Q: What does DFT (PBEsol) give for the band of the rock of CH3 bonded to N (the 3rd highest in wavenumber of 3 such; 4 modes per cell) at the reacting site after the step Si-H* + HfCp(NMe2)3 → Si-Hf(C5H5)(NMe2)2* + HNMe2 on hydrogen-terminated silicon (100)-(2×1) with one hydrogen atom at each end of every dimer (1.2 nm² supercell) (remark: the product may have lower forms)?
A: The mean harmonic wavenumber weighted by IR intensity is 1033 1/cm.

Q: What does r2SCAN meta-GGA give for a defect pair of a C dopant on a Si site and a Hf dopant on a Si site (CSi–HfSi) in alpha-quartz O₂Si (P3₂21, No. 154) (charge 0, C1 symmetry, local vibrational mode: the 2nd highest of 5, in a phonon gap) (remark: its lab check passed, but had no case like this; the structure may be metastable in r2SCAN)?
A: The harmonic wavenumber ν̃ is 1010 1/cm.